bulk diffusion of Ni in Rh by RPBE (remark: the same calculation in r2SCAN missed its lab check) => activation energy for diffusion (including any defect formation energy) 3.19 eV
bulk diffusion of F in Mo by PBEsol (remark: the same calculation in r2SCAN missed its lab check) => activation energy for diffusion (including any defect formation energy) 0.65 eV
Cr diffusion in bulk Cu by RPBE (remark: the same calculation in r2SCAN missed its lab check) => activation energy for diffusion (including any defect formation energy) 1.65 eV
As diffusion along the Σ11 (113)[1-10] symmetric tilt grain boundary in fcc Ir by PBEsol (remark: the same calculation in r2SCAN missed its lab check; may depend on the cell's width) => Q along [33-2] (formation + migration) 3.56 eV, minimum activation energy over directions, referenced to bulk diffusion -0.60 eV, segregation-corrected activation energy difference, Qgb + E_seg − Q_bulk (easiest direction) -1.43 eV
Cu diffusion along the (10-11)[1-210] symmetric tilt grain boundary in hcp Ru by RPBE (remark: the same calculation in r2SCAN missed its lab check) => Q along [1-210] (formation + migration) 3.58 eV, Q along [10-1-2] (formation + migration) 4.18 eV, minimum activation energy over directions, referenced to bulk diffusion -0.85 eV, segregation-corrected activation energy difference, Qgb + E_seg − Q_bulk (easiest direction) -1.32 eV